Q: What does r²SCAN+rVV10 give for I-adsorbed TiN(100) (θ = 11.2 I/nm², initially adsorbate-free surface) (cell area 0.71 nm²) (remark: a rebuilt layer, which a real surface needn't reach; from a provisional projection)?
A: The mean I-Ti ICOHP (added I bonded to 1 Ti) is -3.57 eV and the mean I-Ti bond order ICOBI (added I bonded to 1 Ti) is 1.02.